Crystal  Symmetry  Case  Method  Result
CdAgGaSe2S  P1  -  PET-OMat-S (machine-learned potential)  formation energy per atom -0.51 eV/atom
BeCdO₂  I-42d, No. 122  uniaxially strained by +2% along [100]  GGA-PBEsol  calculated energy gap 1.40 eV
PdPtSn₄  P4/mmm, No. 123  -  HSE  C33 148.7 GPa; C44 24.71 GPa; VRH Poisson's ratio 0.367; polycrystalline longitudinal sound velocity 3.836 km/s; speed of sound (shear waves, polycrystal) 1.758 km/s; Debye temperature (elastic) 209.0 K
In₃Al₂P₃As₂  R3m, No. 160  -  r²SCAN  mean atomic volume 24.6 Å3/atom